| compound | space group | theory | remark | result |
|---|---|---|---|---|
| CsKCa2P2 | P4mm | r2SCAN | - | enthalpy of formation -0.96 eV atom⁻¹ |
| C2FNO | P-1 | r2SCAN+D3(BJ)-ATM | doubtful | directionally averaged hole effective mass (harmonic mean) 7.434 m_0 |